DFT results

## Ag$_{24}$Cd$_{7}$O$_{32}$(100) surface [I23]
r²SCAN results
specific surface energy: 1.0 J/m2

## PtAgAu4 [Cmcm], (001) surface, sites: 1
RPA, on RPBE's structures results
adsorption energy of OH in the random phase approximation: 0.98 eV
adsorption energy of OOH in the random phase approximation: 4.32 eV
random-phase approximation (RPA) relative adsorption energy ΔE$_{ad}$(OH) − ΔE$_{ad}$(OOH): -3.34 eV

## Cd2(SO4)S [I-42d], (001) surface
r²SCAN results
specific surface energy: 0.3 J/m2

## CoSi$_{3}$P$_{3}$ [Cm]
r²SCAN results
crystallographic density D$_{x}$: 3.60 g/cm3
decomposition energy ΔE$_{d}$ (compound minus competing phases): 10 meV/atom
cohesive energy: 4.44 eV atom⁻¹

## Sm$_{2}$O$_{2}$(CO$_{3}$) [Cmcm], (100) facet
r²SCAN results
specific surface energy: 0.9 J/m2

## Nb$_{18}$Sb$_{11}$Te$_{31}$ [P3m1]
r²SCAN+rVV10 results
decomposition energy ΔE$_{d}$ (compound minus competing phases): 7 meV/atom
DOS(E$_{F}$): 0.11 per eV per atom

## Mg$_{2}$Hf$_{3}$O$_{8}$ [P4$_{3}$32]
r²SCAN results
net magnetization: 0.0 μB per atom

## Sc$_{3}$Ru$_{4}$Bi(411) surface [Im-3m]
r²SCAN+rVV10 results
specific surface energy: 2.3 J/m2

## Mg$_{2}$Cd$_{3}$SiO$_{4}$(PO$_{4}$)$_{2}$ [I4$_{1}$/acd]
HSE results
calculated band-gap energy: 4.5 eV

## Co20TaSe42 [P-3]
r²SCAN+rVV10 results
bulk modulus B$_{0}$: 69 GPa

## Li3U3Sb4 [I-43d], face: (1 0 0)
PET-OMat, on slabs that it relaxed and DFT didn't results
⟨γ⟩_Wulff (MLIP-only slab relaxation): 0.40 J/m2
Wulff area fraction of the predominant crystal form, from slabs optimized solely with a machine-learned interatomic potential: 86 %
flatness of the equilibrium crystal shape from slabs relaxed only with a machine-learned interatomic potential: 1
equilibrium morphology elongation from slabs optimized solely with a machine-learned force field: 1
ECS sphericity from surface slabs optimised with an ML potential alone: 0.96
{100} facet fraction in the Wulff construction (MLIP-relaxed slabs, no DFT relaxation): 0.00 %

## GeSi$_{38}$BC$_{39}$As [P1]
DD-r²SCANH with spin-orbit coupling results
calculated band-gap energy: 3.2 eV